First-principles data

Crystal & Symmetry & Method & Result \\
\hline
monoclinic Cu2ZrS3 & C2/m, no. 12 & PET-OMAD-S (machine-learned potential) & lowest zone-center optical phonon frequency (negative if imaginary) 18.88 1/cm \\
hexagonal Y2S & P63mc, no. 186 & HSE & density of states within about 0.2 eV of the Fermi energy 0.655 states/eV per atom \\
RbMgBiCl6 & P312 & GGA-PBEsol & formation enthalpy -1.59 eV per atom \\
orthorhombic Au2AgAl & Cmmm, no. 65 & GGA-PBEsol & theoretical density 13.36 g/cm^3; mean NN distance 2.796 Å; length of lattice vector a 5.826 Å; c-axis lattice parameter 3.133 Å; average Al-site bond length (12 nearest neighbors) 2.872 Å \\